DFT results

PBEsol predicts that tetragonal CaWMnP2 in No. 119 has a formation energy of -0.60 eV per atom.
r2SCAN gives orthorhombic BeZnTe2 in No. 33 a formation energy of -0.51 eV per atom.
PBEsol predicts that orthorhombic NiBi2O6 in No. 58 has a formation energy of -0.95 eV per atom.
r2SCAN gives tetragonal NaLiRaSnS4 in No. 82 a formation energy of -1.42 eV per atom.